First-principles data

Task: estimate the PBEsol result for DyNiSb2 (P4/nmm).
Answer: volume 21.4 Å³ per atom

Q: What does HSE06 give for MgB2S4(100) (I4/m) (13.5 Å film)?
A: The mean distance to the nearest neighbour is 2.000 Å, the distance between the film's outermost nuclei is 13.00 Å and the shortest distance between two atoms is 1.876 Å.

Task: estimate the r2SCAN result for the (010) surface of Sr2FeNbO6 (P21/c) (11.1 Å film) (remark: not the ground state).
Answer: electron affinity 4.18 eV

Q: What does r2SCAN+rVV10 give for Cr at the Al position in Mn2AlB2 MAB phase (Cmmm) (1 in 5)?
A: The density of states within about 0.4 eV of the Fermi level is 0.443 states/eV per atom, the spin polarisation near the Fermi level is 36.65 %, the net spin moment of the cell is 8.036 μB and the largest spin moment on one atom is 2.236 μB.